Computed values

[Cu(C2O4)(OH)]²⁻ anion in water, linear, singlet, ligand bound by 1 carboxyl O; ligand, in any protonation state: oxalate | B3LYP-D4/C-PCM with 12 explicit outer waters | mean copper–carboxyl oxygen bond length 1.888 Å | Cu–O(H) bond length (avg.) 1.857 Å | number of solute–H···OH₂ hydrogen bonds to the outer waters 0.00 | count of accepted hydrogen bonds from outer-sphere water 9
Ti2N (P42/mnm), C trapped at a vacancy of N, C next to 6 Ti, including the vacancy's formation, C taken from diamond, removed N referred to the pure element | r2SCAN (remark: not checked against measurements) | solution energy E_sol excluding zero-point energy 1.92 eV